When monoclinic Y2Ga3Ge2 (C2/m) is calculated with r2SCAN, the C46 is 0.0 GPa.
When the 119Sn Mössbauer parameters of orthorhombic Pd3SnO6 (Cmmm) is calculated with r2SCAN, the isomeric shift of Sn referred to CaSnO3 or SnO2 is 0.61 mm/s, the quadrupole splitting ΔE_Q of Sn is -0.65 mm/s, the electric field gradient V_zz at Sn is 7.34 ×10²¹ V/m² and the EFG asymmetry parameter η at the Sn site is 0.65.
When monoclinic CsBeGaI4 (P21/m) is calculated with r2SCAN+rVV10, the VBM-referenced center of mass of the occupied I 5p partial DOS is -1.77 eV.
When KSrF3 (Pnma) is calculated with r2SCAN+SOC, the valence-band spin-splitting energy is 0.00 meV, the linear-in-k valence-band spin-splitting parameter is 0.00 eV Å, the conduction-band spin splitting is 0.00 meV and the linear spin-splitting coefficient of the conduction band is 0.00 eV Å.
We ran r2SCAN+rVV10 on TlBiSeS (R3m) and found that its E_hull is 3 meV atom⁻¹, its atomisation energy per atom is 3.17 eV per atom, its ρ is 7.75 g/cm³ and its formation energy per atom including spin-orbit coupling is -0.391 eV per atom.
When hexagonal VMoGaC (P-6m2) is calculated with r2SCAN, the mean imaginary dielectric constant ε₂ due to interband transitions at wavelengths of 800 to 2500 nm is 34.
When monoclinic Ba2MnO3 (C2/c) is calculated with r2SCAN+U, the logarithmic volume derivative of the magnetic moment is 0.15 and the inverse volume compressibility is 71.6 GPa.
When cubic La6FeSn2 (Fm-3m) is calculated with r2SCAN (remark: metallic, and in good metals electrons carry most of the heat), the bulk/shear modulus ratio is 1.85, the longitudinal wave velocity is 3.21 km/s, the v_t is 1.80 km/s, the Debye sound velocity v_D is 2.00 km/s, the Debye temperature T_D is 190 K and the κ_L,min is 0.39 W/m-K.